The W$_{\mathrm{Se}}^{×}$ defect in W$_2$S$_3$Se (P3m1) (24-atom supercell, elemental reference states) was studied in PBE (remark: doubtful: it includes the strain energy of another functional's geometry), where its formation energy equals 5.66 eV.

The V$_{\mathrm{Sn}}^{×}$ defect in SnGe$_7$ (I$\bar{4}$2m) (32-atom cell, Sn-rich growth conditions) was studied in PBEsol, where its formation energy equals 2.34 eV.